HISS predicts that phosphorus incorporated on the aluminum sublattice (P_{Al}) in sapphire (aluminium oxide) (total magnetic moment 0 μB for q = +2 and 1 μB for q = +1) (remark: one charge is never the lowest (negative U); from an extrapolated curve; such barriers missed their lab check, and real ones can be far lower) has a classical capture barrier from the configuration-coordinate curves (electron capture at charge +2) of 0.01 eV, a Marcus capture barrier (electron capture at charge +2) of 0.01 eV and a Marcus capture barrier (hole capture at charge +1) of 0.50 eV. HSEsol gives a fluorine–vacancy defect pair (F_{O}–Vac_{Ge}) in argutite (germanium oxide) (energetically preferred configuration in each charge state) (remark: not checked against measurements) a relaxation volume (charge -3, Fermi level at the valence band top) of 7.4 Å³, a relaxation volume (charge -3, Fermi level at the conduction band bottom) of -17.6 Å³, a slope of the formation energy with tensile biaxial strain in the (001) plane (charge -3, Fermi level at the valence band top) of -241 meV/% and a slope of the formation energy with tensile strain under uniaxial stress along [100] (charge -3, Fermi level at the valence band top) of -63 meV/%. HSE06 on r2SCAN geometries gives an O atom (bonded to 3 In and 1 Zn at 2.06 to 2.32 Å) in amorphous In-Ga-Zn oxide (In:Ga:Zn = 5:1:6) (defect-free, quenched sample 4) (remark: such values missed their lab check; a learned potential made the glass) a quadrupole coupling C_Q of ¹⁷O of -3.30 MHz. rev-vdW-DF2 gives CN* on Mo(321) (remark: this method missed its lab check) a formation energy (against CH4(g), NH3(g) and H2(g)) of 0.36 eV. r2SCAN-D4//ωB97X-D3(BJ) gives dissociative electron attachment to gas-phase MoBr(CO)4 producing MoBr(CO)3⁻ and CO (remark: not checked against measurements) a thermochemical threshold energy at 0 K of -2.33 eV. r2SCAN on r2SCAN+rVV10 geometries predicts that a C atom (in C2H6N; bonded to 3 H and N; one of 2 alike) of the adsorbed product of the step Ti(NMe2)4 → Ti(NMe2)3* + NMe2* on clean (110) surface of tungsten (at a coverage of 0.88/nm²) (remark: the product may have lower forms) has a Bader charge of C (ground state) of 0.30 e, a Bader charge of C (with the core hole, counting its charge) of -0.77 e and an adsorbate's gain of Bader electrons with the core hole (which overstates the charge transfer) of 0.57. RPBE on r2SCAN geometries gives one impact of a neutral 25 eV H atom on clean Si(100) (p(2×2), buckled dimers) (impact along the surface normal, target point offset 0.1 Å from the highest Si, lateral distances 0.10 Å to top Si and 1.82 Å to subsurface Si (1.4 Å deep), substrate temperature 0 K) (remark: not checked against measurements; the pseudopotentials make the closest collision's repulsion too low; one trajectory, not a mean; too near zero to tell its sign) a lasting energy change (of the relaxed slab and whatever left it, at rest, over the untouched slab and the free projectile) of 0.16 eV. CCSD(T)//ωB97X-D3(BJ) predicts that the gas-phase electron-impact dissociative ionization e + Nb(NH2)3 → Nb(NH2)2⁺ + NH2 + 2e (remark: not checked against measurements) has a thermochemical threshold energy at 0 K of 10.30 eV. r2SCAN-D4//PBE0-D3(BJ) predicts that the gas-phase reaction Sc(dmp)3 → Sc(dmp)2 + dmp (dmp: 3-dimethylaminopropyl) (remark: not checked against measurements; the functionals disagree widely) has a bond dissociation enthalpy at 298 K of 286.9 kJ/mol. HSE06 hybrid DFT gives phosphorus incorporated on the oxygen sublattice (P_{O}) in quartz (silicon dioxide) (P3221) (total magnetic moment 2 μB for q = +1 and 1 μB for q = 0) (remark: the spin is unsure; such values missed their lab check) an emission width at 0 K (electron capture at charge +1) of 0.63 eV and an emission width at 0 K (hole capture at charge 0) of 0.60 eV. HSE06 on r2SCAN geometries predicts that an O atom (bonded to 3 Ga; to 2 Ga and 1 Zn without the defect; 1.63 Å from the defect) at an O vacancy (charge +2; the missing O was bonded to 3 Ga; nearest metals Ga at 2.0 Å, Ga at 2.2 Å, Ga at 2.4 Å, Zn at 3.1 Å and Ga at 3.1 Å) in amorphous Ga-Zn oxide (Ga:Zn = 2:1) (remark: such values missed their lab check; a learned potential made the glass) has a quadrupole coupling C_Q of ¹⁷O of 6.68 MHz. HISS gives interstitial titanium (Ti_{i}) in β-trisilicon tetranitride (total magnetic moment 1 μB for q = -1 and 0 μB for q = -2) (remark: one charge is never the lowest (negative U); a lower electronic state was found; such values missed their lab check) a relaxation energy (charge -1, from the geometry of charge -2) of 1.21 eV, a Huang Rhys factor (charge -1, from the geometry of charge -2) of 30, an effective phonon energy (charge -1, along the -1/-2 configuration coordinate) of 36 meV, a relaxation energy (charge -2, from the geometry of charge -1) of 1.23 eV, a Huang Rhys factor (charge -2, from the geometry of charge -1) of 24 and an effective phonon energy (charge -2, along the -1/-2 configuration coordinate) of 46 meV. ωB97M-V//ωB97X-D3(BJ) predicts that the gas-phase dissociative ionization e⁻ + Ga(acac)2 → Ga(acac)⁺ + acac + 2 e⁻ (acac: acetylacetonato) (remark: not checked against measurements) has a thermochemical threshold energy at 0 K of 9.78 eV. detailed balance with unit sticking on rev-vdW-DF2 predicts that RuI3 adsorbed on Ru/Si-terminated CsCl-type RuSi(110) (remark: this method missed its lab check on binding energies) has a log10 of the desorption rate constant in s⁻¹ (200 °C) of -38.2, a log10 of the desorption rate constant in s⁻¹ (300 °C) of -28.2 and a log10 of the desorption rate constant in s⁻¹ (400 °C) of -21.2. PBE0-D3(BJ) on r2SCAN+rVV10 geometries gives the reaction Si-O + H2 → Si-H + H-O of one molecule with one Si-O bond in p-OSG (SiCOH) with 2 CH3 per 3 Si (cell composition Si27C18O45H54) (a single typical 1.61 Å bond between the attacked Si (bound to 4 O) and the leaving O (bound to 2 Si, bond angle 143°)) (remark: the same calculation in r2SCAN+rVV10 missed its lab check on reaction energies; the glass is a bond-switching model) a reaction energy (from the free gas and the empty glass, negative if favourable) of 1.13 eV. transition-state theory on r2SCAN+rVV10 gives the reaction Hf(NMe2)4 → C8H23HfN4* + H* (by C-H scission; Hf(NMe2)4 = tetrakis(dimethylamido)hafnium) at a full inhibitor layer of pivalic acid (bound by tBuCOOH → C5H9O2* + ½ H2; 3.8 per nm²) on bare ruthenium(0001) (1.57 nm² slab cell, gas phase at 10 Pa) (remark: not checked against measurements; assumes that the H is carried off; with estimated vibrations) a log10 of the net rate per site in s⁻¹, ignoring competing reactions (150 °C) of -14.2, a log10 of the net rate per site in s⁻¹, ignoring competing reactions (250 °C) of -12.8 and a log10 of the net rate per site in s⁻¹, ignoring competing reactions (350 °C) of -11.8. PBEsol on r2SCAN+rVV10 geometries predicts that a freestanding (001)-oriented ZrO2 thin film 6 cation layers thick, cut from the ferroelectric orthorhombic Pca2_1 phase (27 Å² surface cell with 2 F⁻ attached to the positive face and F on 2 of the negative face's O sites, polar along [001], faces identified by polarization as cut) (remark: not checked against measurements; the film left that phase as it relaxed, and what it became depends on the search; rough, as the bare film leaves this phase) has an energy change from the bare film (per pair of charges put on the faces, taking up HF and giving off H2O, negative if favorable) of -2.947 eV. HSE06 on r2SCAN geometries predicts that an O atom (bonded to 3 Ga; 3.57 Å from the defect) at an O vacancy holding one H (charge -1; as H on metal; the missing O was bonded to 3 Ga; nearest metals Ga at 1.1 Å, Ga at 1.6 Å, Ga at 2.5 Å, Ga at 3.1 Å and Ga at 3.4 Å) in Ga2O3 in the amorphous state (remark: such values missed their lab check; a learned potential made the glass; metals trap two of the electrons, and in HSE06 such forms are almost never as stable as charge +1) has a quadrupole coupling C_Q of ¹⁷O of 6.29 MHz. RPBE//rev-vdW-DF2 predicts that cleavage of hydrogen from surface-bound CH3NH2, with CH2NH2 and H both staying adsorbed, on NbSi2(10-12) terminated by silicon has an energy of the transition state relative to the gas-phase reactant of 1.17 eV. r2SCAN-D4//ωB97X-D3(BJ) gives gaseous ZnH(NEt2) (name: (diethylamido)hydridozinc) (remark: not checked against measurements; the ion is at best metastable) an adiabatic electron affinity of -0.24 eV and an anion vertical detachment energy of 0.84 eV. DFT (PBEsol) predicts that S replacing Mo at the coincidence heterointerface of the tetragonal polymorph of MoSi2, (110) face, and the Ti-terminated (111) face of TiN (one solute atom per 0.71 nm², with TiN strained 0.9% and 0.6% to fit a 4:9 surface-cell match at 0.1° rotation) (remark: the same calculation in r2SCAN missed its lab check; an idealized interface, with no sites tried inside the TiN; the conductor would break within itself first) has a Rice-Wang change in the work of separation per solute atom (negative if embrittling) (solute on the MoSi2 fracture surface) of -2.05 eV. r2SCAN+rVV10 on r2SCAN geometries predicts that an interstitial Mo atom in organosilicate glass (SiCOH) with one methyl per three Si atoms (0 charge state, average over supercells) (remark: not checked against measurements; the glass is a bond-switching model; a saddle is unconfirmed; a lower path may be missing) has a barrier to migrate 10 Å from its lowest site of 2.34 eV. r2SCAN meta-GGA predicts that ZrO2 + 3.12 at.% Sn (cation basis), orthorhombic Pbca, antipolar (fully relaxed, single Zr31SnO64 SQS) (remark: not checked against measurements) has a shortest edge of the pseudocubic cell of 5.044 Å, a middle edge of the pseudocubic cell of 5.097 Å and a longest edge of the pseudocubic cell of 5.267 Å. HSE06 on r2SCAN+rVV10 geometries gives a freestanding (011)-oriented Hf0.5Zr0.5O2 thin film 8 cation layers thick, cut from the ferroelectric orthorhombic Pca2_1 phase (P along c, Hf and Zr ordered on alternate planes, 3 NH substituted for as many O per 37 Å² on each face) (remark: not checked against measurements; it may have no barrier to the lower form; sensitive to the arrangement of H; only metastable; the k-mesh can miss a band edge) an electron affinity (from the bulk band edge, polarization's positive face) of -0.12 eV and an electron affinity (from the bulk band edge, polarization's negative face) of 0.71 eV.